First-principles data

compound & space group & case & functional & enthalpy of formation [eV/atom] \\
\hline
ScGeTe & P4/nmm & ISPIN = 1 & r²SCAN & -0.86 \\